DFT results

When trigonal GST (ε_[11-20] = -2%, uniaxial) is calculated with rev-vdW-DF2, the volume per atom is 29.9 Å³/atom.
When MoW3S6Se2 (Cm) (+0.8% uniaxial strain along [001]) is calculated with GFN1-xTB (tight binding) (remark: doubtful), the conduction-band effective mass is 0.93 m_0.
When ZrHf<sub>7</sub>Si<sub>8</sub> (Pmmm) is calculated with MS2, the average DOS within approximately ±0.4 eV of the Fermi level is 0.494 states/eV per atom.
When PbMoO3Se (Amm2) is calculated with DFT-PBEsol, the net magnetic moment μ is 0.03 Bohr magnetons per atom.
When TiPdGe (P4/nmm) is calculated with TPSS, the average DOS within approximately ±0.2 eV of the Fermi level is 0.804 states/eV per atom.
We ran DFT-PBE on a 2D sheet of Sn<sub>2</sub>SSe (at the lattice parameters of Ge<sub>2</sub>SSe) and found that its ionisation energy is 4.17 eV.
We ran PBE0@PBE on a 2D sheet of calcium hydride bromide and found that its calculated minimum direct band gap is 6.249 eV.
When Cd3ZnS3Se (R3m) is calculated with DFT-PBE (remark: without LO-TO splitting), the highest optical phonon frequency at Γ is 271 cm⁻¹.
We ran DFT-PBEsol on Sr2HfTiO6 (P4/mbm) (remark: doubtful) and found that its conduction-band effective mass is 0.62 m_0.
We ran vdW-DF-cx on 1T-titanium diselenide ((0001) biaxial strain, ε<sub>∥</sub> = +1%, ε<sub>⊥</sub> = 0) (remark: without LO-TO splitting) and found that its highest optical phonon frequency at Γ is 286 cm⁻¹.
We ran PET-MAD-S 1.6 (machine-learned potential) on tetragonal tungsten disilicide (ε_[001] = -2.4%, uniaxial) and found that its min. optical phonon freq. at Γ (imag. as negative) is 270.5 cm⁻¹.
When Li<sub>4</sub>Hf<sub>2</sub>SiGeO<sub>10</sub> (P-4m2) is calculated with DFT-PBE, the volume per atom is 11.4 Å³/atom.
When W<sub>2</sub>IrPt (Pmm2) (under biaxial strain of -0.75% in the (100) plane) is calculated with DFT (r2SCAN), the distance from Pt to its farthest first-shell neighbor is 2.807 Å and the strain component in the direction normal to (100) is 0.511 %.
We ran DFT-PBE on MnFe4B2Ge (I4/mcm) and found that its ΔH<sub>f</sub> is -0.25 eV/atom.
When Hf<sub>3</sub>NbSi<sub>8</sub> (C222) is calculated with DFT (r2SCAN), the ΔH<sub>f</sub> is -0.49 eV/atom.
When a 2D sheet of hafnium nitride bromide (strained +2% along both in-plane axes) is calculated with DFT-PBE, the ionisation energy is 6.21 eV.